Calculated properties

Crystal & Space group & Case & Method & Remark & Result \\
\hline
nitrogen-on-oxygen substitutional defect in InGaZnO$_4$ (amorphous, low density, 5.24 g/cm³) & - & at an O site originally bonded to Ga at 1.81 Å, Ga at 1.86 Å, Zn at 2.00 Å, Fermi level at the conduction band minimum, against ½N2 and ½O2 & HSE06 & a learned potential made the glass; not checked against measurements, and a related check on crystals missed; one site in one model & E^f (q = -1) 4.40 eV \\
B$_4$Rh$_5$ & P6$_3$/mmc & r2SCAN structure & r2SCAN + Boltzmann transport with a constant mean free path & this method missed its lab check; a component's sign depends on the scattering that is assumed & ordinary R$_H$ (B ∥ a, B → 0, 295 K) 3.60 ×10⁻¹⁰ m³/C; low-field ordinary R$_H$ (295 K, H ∥ c) 0.564 ×10⁻¹⁰ m³/C; directionally averaged low-field Hall coefficient R$_0$ at T = 295 K 2.59 ×10⁻¹⁰ m³/C \\
gas-phase reaction Mo(OtBu)6 → Mo(OH)(OtBu)5 + Me2C=CH2 & - & - & ωB97M(2)//PBE0-D3(BJ) & not checked against measurements & enthalpy of reaction at 298 K 59.9 kJ mol⁻¹ \\
zinc blende AsGa & - & Mn$_{\mathrm{Ga}}$ center, charge -1, 5 unpaired electrons, no free-carrier scattering, 1e20 defects/cm³ & PBEsol (partly with r2SCAN force constants) + T-matrix and Boltzmann transport & the same calculation in r2SCAN missed its lab check on dopants that give free carriers; the defect's scattering is probably a little low; leaves out scattering by the defect's spin or reorientation & lattice thermal conductivity suppression (1 − κ$_L$/κ$_L$,0) at 300 K 29 %; excess thermal resistivity at 300 K 11 m K/kW \\
a free-standing (100) film of 6 cation layers cut from monoclinic (P21/c) Hf0.5Zr0.5O2 & - & Hf and Zr in alternate planes, bare & r2SCAN+rVV10 & not checked against measurements & mean bond length in cation plane 1 from each surface, averaged over both sides 2.078 Å; mean bond length in cation plane 2 from each surface, averaged over both sides 2.130 Å; mean bond length in cation plane 3 from each surface, averaged over both sides 2.135 Å \\
α-quartz GeO$_2$ & P3$_1$21 & P$_{\mathrm{O}}$ center, with the pure elements as reservoirs & r2SCAN with HSE06 band edges & not checked against measurements & defect formation energy with E$_F$ halfway between the VBM and CBM 4.31 eV; favoured charge state with the Fermi energy at the middle of the band gap 1 e \\
one Fe atom on free-standing monolayer 1H-TaS2 with O in place of one S of the upper face & - & - & r2SCAN+rVV10 on rev-vdW-DF2 geometries & this method missed its lab check; noisy, as this method makes the sheet falsely magnetic & binding energy at the most stable site, relative to the free atom (positive = bound) 3.67 eV; most favorable site energy, adatom on the perfect sheet as reference 0.29 eV \\
silicon vacancy close to the Si(001)/HfO$_2$ interface & - & 8.5 Å into the Si from interface 1, the upper (001) face of Si against HfO2, at a site bonded to 4 Si & HSE06 & one site in one model; one charge is only metastable; this method missed its lab check & +2/+1 trap level above the silicon valence band edge -0.21 eV; separation of the Si conduction-band bottom from the +2/+1 charge-state transition level, E$_{CBM}$ − ε 1.34 eV; thermodynamic charge-state transition energy (+2/+1) measured from the valence band top of amorphous HfO$_2$ 2.06 eV; (+2/+1) charge transition level below the CBM of amorphous HfO$_2$ 3.49 eV \\